unsupported (100) nanosheet comprising 6 cationic layers of orthorhombic Pca21-HfO2, polar axis c, 1×2 cell, bare, 1 Be for Hf and 1 O vacancy per 51 Å² cell, dopants in the middle layers
functional: LDA on r²SCAN+rVV10 geometries
remark: not checked against measurements; the doped film is only metastable; includes a rearrangement of a face
Be solution energy with wurtzite BeO as the Be source and monoclinic HfO2 as the sink: 2.109 eV per Be
magnitude of the doping-induced change in the vacuum-level step: 0.14 eV

isolated slab with 6 metal-atom layers built from bulk P21/c ZrO2 in the (001) orientation, 2×1 cell, bare, 1 Be on Zr sites and 1 O vacancy per 54 Å² cell, dopants in the outermost cation layer
functional: r²SCAN+rVV10
remark: not checked against measurements
Be solution energy with wurtzite BeO as the Be source and monoclinic ZrO2 as the sink: 0.637 eV per Be
vacuum-level offset of the doped film minus that of the undoped film (dopant-side face relative to the opposite face): -0.29 eV